Compound & Space group & System & Method & Volume per atom [Å³ per atom] \\
\hline
Ge4SSe3 & Pm & -1% biaxial strain in the (001) plane & rev-vdW-DF2 & 22.4 \\
GaAl$_{3}$N$_{4}$ & No. 6 & - & MACE-MPA-0+D3(BJ) (machine-learned potential) & 10.7 \\